Calculated properties

Ge2Sb2Se5 in P-3m1, nanosheet, thickness 1 layer by r2SCAN (remark: doubtful: it includes the strain energy of another functional's geometry) → formation energy -0.21 eV/atom
ordered In0.25Ga0.25Al0.5P (100) surface in I-42m, film thickness 11.1 Å by r2SCAN+rVV10 → surface energy 1.38 J/m2
ordered CdS0.75Se0.25 in Pmmm by r2SCAN → bulk modulus 80 GPa
NiFe3Mn (110) surface in I4mm, film thickness 5.9 Å by r2SCAN → magnetic moment 2.67 μB/atom
Co3Ir3WTa in Amm2, Mn at the Ir position (site 1 of 2), site fraction 1/12 by r2SCAN → density of states within about 0.4 eV of the Fermi level 0.681 states/eV per atom
CuAu2Ta (110) surface in P4/mmm, film thickness 8.2 Å by r2SCAN+SOC (remark: doubtful: it includes the strain energy of another functional's geometry) → surface energy 1.71 J/m2
YLu2Au5 in Amm2 by PBEsol → bulk modulus 110 GPa
InAg2Au3 (100) surface in Pmmn, film thickness 7.2 Å by WC (remark: doubtful) → density of states within about 0.2 eV of the Fermi level 0.325 states/eV per atom
GaZr2C (11-20) surface in R3m, film thickness 4.9 Å by PET-OMat-S (machine-learned potential) → surface energy 1.87 J/m2
MnO2 in Pnnm by PBEsol → lattice constant a 4.334 Å, lattice constant b 4.405 Å, lattice constant c 2.829 Å
Cu4AuLa in F-43m, neutral antisite Cu on the Au sublattice, 24-atom supercell, elemental reference states by LDA (remark: doubtful: it includes the strain energy of another functional's geometry) → formation energy 1.23 eV
La5Cu4Zn in P4/mmm, (110) surface, 7.6 Å film by PBEsol → work function 2.98 eV
In3Pd2PtY3 (10-10) surface in P-62m, film thickness 19.7 Å by GAM → computed band gap 0.00 eV
GaInCdO4 in Cm, neutral O-site vacancy (next to 1 Cd, 1 Ga and 2 In), periodic cell with 28 atoms by B1WC → computed widest gap near the Fermi level 1.608 eV, computed gap between filled and empty levels 1.608 eV
AgNiF2 (11-20) surface in R-3m, film thickness 8.7 Å by HSE06 → work function 3.38 eV
Zn2Ag3La in P6/mmm, neutral La self-interstitial, 36-atom supercell, elemental reference states by HSE06 (remark: doubtful: it includes the strain energy of another functional's geometry) → formation energy 2.06 eV
MoTaSe4, nanosheet by HSE06 → ionization potential 5.77 eV
Al5Ni2Ti (100) surface in I4/mmm, film thickness 7.8 Å by SG4 → computed band gap 0.00 eV
Ge5Si in P31m, Al at the Si position, site fraction 1/6 by PBEsol (remark: doubtful) → substitution energy 0.14 eV
Cu3Pt4 in R3, Pd at the Pt position (site 1 of 2), site fraction 1/16 by r2SCAN+SOC → density of states within about 0.4 eV of the Fermi level 0.743 states/eV per atom
NbS2F2 in P-1, nanosheet, thickness 1 layer by r2SCAN+D3(BJ)-ATM+SOC → electron affinity 3.80 eV
Heusler Fe2MnSi, Pb at the Mn position, site fraction 1/8 by PBEsol → density of states within about 0.4 eV of the Fermi level 0.756 states/eV per atom, spin polarisation near the Fermi level 76.13 %, net spin moment of the cell 21 μB, largest spin moment on one atom 2.552 μB
CsAlCl4 (cesium aluminum chloride) in Pnma, (100)-oriented surface, film thickness 11.6 Å by HSE06 → mean distance to the nearest neighbour 2.374 Å, distance between the film's outermost nuclei 11.19 Å, shortest distance between two atoms 2.126 Å
delafossite LaCuO2 in R-3m by HISS → computed widest gap near the Fermi level 4.376 eV, computed gap between filled and empty levels 4.376 eV